Simulation summary

At the r2SCAN + one-dimensional multiphonon theory with HSE06 coupling level, a Ti dopant on a Hf site in ordered Hf0.5Zr0.5O2 [Pc] (μ_tot(q = +1) = 1 μB, μ_tot(q = 0) = 0 μB) (remark: the same atoms are lower as another defect; one charge would lose its carrier to a band; the host also self-traps holes; from an extrapolated curve; such values missed their lab check badly, and real capture can be far faster) shows a hole capture cross section by direct multiphonon emission at 300 K for the defect in charge state 0 of 1.2e-18 cm².